First-principles data

a free-standing (001) film of 4 cation layers cut from polar orthorhombic (Pca21) HfO2, polar axis c, with 2 H2O taken up on each face per 26 Å² cell
functional: r2SCAN+rVV10
remark: not checked against measurements; it may have no barrier to the lower form; sensitive to the arrangement of H; only metastable
vacuum level (VL) offset of the +P face with respect to the −P face: -0.72 eV

polar o-phase (Pca21) ZrO2 (001) film with 2 layers of metal ions and vacuum on both sides, polar c axis, 27 Å² surface cell with 2 H2O adsorbed per face and 1 H⁺ moved from the P+ face to the P− face
functional: PBEsol on r2SCAN+rVV10 geometries
remark: not checked against measurements; sensitive to the arrangement of H
vacuum level (VL) offset of the +P face with respect to the −P face: 0.33 eV

polar o-phase (Pca21) Hf0.5Zr0.5O2 (101) film with 8 layers of metal ions and vacuum on both sides, polar axis c, Hf and Zr in alternate planes, with 1 × (O²⁻ added on the positive face and O²⁻ taken off on the negative face) per 37 Å² cell
functional: r2SCAN on r2SCAN+rVV10 geometries
remark: not checked against measurements; it may have no barrier to the lower form; only metastable
vacuum level (VL) offset of the +P face with respect to the −P face: 2.44 eV